When SrCa₃Ni (space group Pm3̄m) is calculated with r2SCAN, the electrons per atom (filled shells, Ni 3d) is 9.2 and the band centre from the Fermi level (filled shells, Ni 3d) is -1.49 eV. When CrMnNiGa (space group F4̄3m) is calculated with r2SCAN, the electrons per atom (filled shells, Ga 4s) is 1.3, the band centre from the Fermi level (filled shells, Ga 4s) is -7.63 eV, the electrons per atom (filled shells, Ga 4p) is 2.8 and the band centre from the Fermi level (filled shells, Ga 4p) is -3.84 eV. When Bi₃B₇O₁₂ (space group P1̄) is calculated with r2SCAN, the electrons per atom (filled shells, O 2p) is 4.8 and the band centre from the valence band top (filled shells, O 2p) is -5.75 eV. When RbSrSnSe₃ (space group Cmcm) is calculated with r2SCAN+rVV10, the electrons per atom (filled shells, Rb 4p) is 6.0, the band centre from the Fermi level (filled shells, Rb 4p) is -11.75 eV, the electrons per atom (filled shells, Sn 5s) is 1.5, the band centre from the Fermi level (filled shells, Sn 5s) is -7.72 eV, the electrons per atom (filled shells, Sn 5p) is 2.2 and the electrons per atom (filled shells, Se 4p) is 4.9.